Simulation summary

| Compound | Space group | Functional | Energy separation between the two highest valence bands [eV] |
|---|---|---|---|
| Cs4BaF6 | R-3c | r2SCAN meta-GGA | 0.00 |
| Tl3NdAc2Te6 | C2/m | r2SCAN+rVV10 | 0.82 |